compound	space group	functional	εs
Bi6O8S	R-3, No. 148	r2SCAN	32.6